Computed values

Crystal  System  Functional  Remark  Result
adlayer of atomic Pt on Si-terminated PtSi(011) (axes b < a < c)  in-plane cell area 1.58 nm²  optB88-vdW//rev-vdW-DF2  not checked against measurements; the surface itself rearranges; at best metastable in rev-vdW-DF2; lies above a mixture of thinner and denser layers in rev-vdW-DF2  adlayer formation energy per adsorbate at 5.1/nm², with bulk Pt as the reference state 0.14 eV
layer of H adatoms on the Si-terminated (10-11) surface of hexagonal MoSi$_2$  in-plane cell area 1.07 nm²  optB88-vdW//rev-vdW-DF2  not checked against measurements; the surface itself rearranges  mean formation energy per adsorbate at 23.4 per nm², against H$_2$(g) -0.03 eV
an adlayer of atomic F on Al-terminated γ-TiAl(110)  1.37 nm² cell  rev-vdW-DF2  not checked against measurements; the surface itself rearranges; may be far too high, as forms that rebuild the surface were set aside  mean formation energy per adsorbate at 23.4 per nm², against F$_2$(g) -4.44 eV
CN adlayer on Si-terminated NbSi$_2$(10-12)  in-plane cell area 1.53 nm²  r2SCAN+rVV10//rev-vdW-DF2  not checked against measurements; lies above a mixture of thinner and denser layers in rev-vdW-DF2  average formation energy per adsorbate at a coverage of 7.8 nm⁻², relative to gas-phase CH$_4$, NH$_3$ and H$_2$ 2.67 eV
an adlayer of tmm on Ru/Si-terminated CsCl-type RuSi(110)  0.97 nm² cell, tmm: trimethylenemethane  r2SCAN+rVV10//rev-vdW-DF2  not checked against measurements; the surface itself rearranges; a forced packing, past saturation  mean formation energy per adsorbate at 6.2 per nm², against CH$_4$(g) and H$_2$(g) 6.16 eV
adlayer of Cp on Si-terminated MnP-type RhSi(011) (axes b < a < c)  in-plane cell area 1.58 nm²  optB88-vdW//rev-vdW-DF2  not checked against measurements  mean formation energy per adsorbate at 0.6 per nm², against CH$_4$(g) and H$_2$(g) 4.95 eV; mean formation energy per adsorbate at 1.3 per nm², against CH$_4$(g) and H$_2$(g) 5.07 eV; mean formation energy per adsorbate at 1.9 per nm², against CH$_4$(g) and H$_2$(g) 5.10 eV; mean formation energy per adsorbate at 2.5 per nm², against CH$_4$(g) and H$_2$(g) 5.06 eV; mean formation energy per adsorbate at 3.2 per nm², against CH$_4$(g) and H$_2$(g) 5.11 eV; mean formation energy per adsorbate at 3.8 per nm², against CH$_4$(g) and H$_2$(g) 5.19 eV
CN(ads) on Cu(111)  in-plane cell area 0.9 nm²  rev-vdW-DF2  -  average formation energy per adsorbate at a coverage of 1.1 nm⁻², relative to gas-phase CH$_4$, NH$_3$ and H$_2$ 2.72 eV; average formation energy per adsorbate at a coverage of 4.4 nm⁻², relative to gas-phase CH$_4$, NH$_3$ and H$_2$ 2.80 eV; average formation energy per adsorbate at a coverage of 5.5 nm⁻², relative to gas-phase CH$_4$, NH$_3$ and H$_2$ 2.84 eV; average formation energy per adsorbate at a coverage of 8.9 nm⁻², relative to gas-phase CH$_4$, NH$_3$ and H$_2$ 3.02 eV; average formation energy per adsorbate at a coverage of 10.0 nm⁻², relative to gas-phase CH$_4$, NH$_3$ and H$_2$ 3.18 eV
atomic I adlayer on Al-terminated Al$_3$Ti(110)  in-plane cell area 1.4 nm²  r2SCAN+rVV10//rev-vdW-DF2  not checked against measurements  mean formation energy per adsorbate at 0.7 per nm², against I2(g) -1.70 eV; mean formation energy per adsorbate at 2.1 per nm², against I2(g) -1.72 eV; mean formation energy per adsorbate at 2.9 per nm², against I2(g) -1.73 eV; mean formation energy per adsorbate at 3.6 per nm², against I2(g) -1.73 eV; mean formation energy per adsorbate at 4.3 per nm², against I2(g) -1.74 eV; mean formation energy per adsorbate at 5.0 per nm², against I2(g) -1.68 eV